Calculations on LaScPd2Bi2 (space group R3m) (temperature: 300, bands: hse06) with Boltzmann transport with scattering in proportion to the density of states (r2SCAN's bands fitted to HSE06's, with spin-orbit coupling) yield a thermoelectric power of the undoped compound at 300 K, with relaxation time inversely proportional to the density of states of 296 μV K⁻¹.